Computed values

Formula & Case & Functional & Remark & ΔBE(Hf 4f7/2) vs. the substrate peak [eV] \\
\hline
F/a-HfO$_{2}$ at 6.7 F atoms nm⁻² & surface Hf atom (bonded to 7 O, and to F of the adsorbate; 4.5 Å below the adsorbate-free surface's top heavy atom) beside reacted ClF3 (split into ClF2 (on Hf) and F (on Hf)), at a coverage of 0.84/nm² & PBEsol ΔSCF on r2SCAN+rVV10 geometries & its lab check passed, but had no case like this; one small patch, and a learned potential made the glass; the surface is metastable, as it has a lower form; other products may be lower; less sure for a transition metal in a compound & 0.10 \\